First-principles data

Crystal; Space group; Method; Calculated energy gap for one spin direction [eV]
Cs3NaCd2F9; P-3m1; HSE06 hybrid DFT; 7.03
CuMnS2; P-4m2; HSE06 hybrid DFT; 3.28
Ra2PtCmO6; Fm-3m; HSE06 hybrid DFT; 4.16
Ag4ZnPd3O8; C2/m; HSE06 hybrid DFT; 1.08
Cu4CrSe4; I-42m; HSE06 hybrid DFT; 2.77
CaYMn2O6; Pmn21; HSE06 hybrid DFT; 4.61
Ag4MnCl6F; F-43m; HSE06 hybrid DFT; 3.92
Li8GdO6; R-3; HSE06 hybrid DFT; 7.27